DFT results

r2SCAN+rVV10 gives a Si atom (bonded to 4 F, and to O of the surface) of intact adsorbed SiF4 on hydroxylated monoclinic HfO$_2$ (001) facet with 7.6 μ-OH groups per nm² (coverage 0.95 per nm²) a shortest bond length Si-F of 1.59 Å, a longest bond length Si-F of 1.82 Å, a bond length Si-O (to the surface) of 1.69 Å and a height above the adsorbate-free surface's top heavy atom of 1.4 Å.